Formula, Symmetry, System, Method, Remark, Formation energy [eV]
SnZnSeTe, Cm, "neutral Zn vacancy, 36-atom cell, from the pure elements", r²SCAN+rVV10, -, 1.3
PSb2Sc6, P-62m, "neutral Sc self-interstitial (Sc_{i}), 27-atom cell, from the pure elements", r²SCAN+rVV10, -, 3.5
Ga9Sc2Ti, P4/mmm, "neutral Sc self-interstitial (Sc_{i}), 24-atom cell, from the pure elements", r²SCAN+D3(BJ), -, 2.9
LiMoS2, P-1, "neutral Mo on the Li site (Mo_{Li}) (site 1 of 2), 32-atom cell, from the pure elements", r²SCAN, -, 3.4
GeIKO6, P312, "neutral O self-interstitial (O_{i}), 27-atom cell, from the pure elements", MACE-MPA-0 (machine-learned potential), -, 1.4
BaMgS4Si, P21/m, "neutral vacant Mg site (Va_{Mg}), 28-atom cell, from the pure elements", HSE, -, 3.7
ordered Ge0.5SiSn0.5C, P1, "neutral vacant C site (Va_{C}) (site 1 of 3), 24-atom cell, from the pure elements", GGA-PBEsol, -, -1.1
BaGa4Pd3, P4/mmm, "neutral Ba self-interstitial (Ba_{i}), 32-atom cell, from the pure elements", SOGGA, doubtful: it includes the strain energy of another functional's geometry, 2.0
AlAs2Ga2Sb, Pm, "neutral vacant As site (Va_{As}) (site 2 of 4), 24-atom cell, from the pure elements", HSE, doubtful: it includes the strain energy of another functional's geometry, 4.0
La2MnIr3Si4, P-4m2, "neutral Ir vacancy (4-fold site), 30-atom cell, from the pure elements", PET-OMat-S (machine-learned potential), -, 2.9
Pb7Se6Te, R-3m, "neutral vacant Pb site (Va_{Pb}) (site 3 of 4), 42-atom cell, from the pure elements", SevenNet-l3i5 (machine-learned potential), -, 1.2
La5Tl3, C2/c, "neutral Tl self-interstitial (Tl_{i}), 32-atom cell, Tl-rich", r²SCAN, -, 0.6